Task: estimate the HISS result for S incorporated on the O sublattice in baddeleyite-type HfO₂ (O site with 3 Hf ligands, mean bond length 2.08 Å, net spin moment 0 μB when the charge is +8 and 1 μB when it is +7) (remark: it has rearranged away from the named sites; the same atoms are lower as another defect; one charge is never the lowest (negative U); an unsure charge correction; such values missed their lab check).
Answer: relaxation energy in charge state +8, from the equilibrium geometry of charge state +7 3.30 eV and relaxation energy in charge state +7, from the equilibrium geometry of charge state +8 2.74 eV